Computed values

1. chlorine impurity at the CSL Σ5 (210)[001] symmetric tilt boundary in fcc iridium, substitutional at the most open Ir site, one solute per 0.83 nm²: r2SCAN meta-GGA (remark: this method missed its lab check) dopant or impurity segregation energy, bulk Ir substitutional site as zero (negative if trapped) -2.00 eV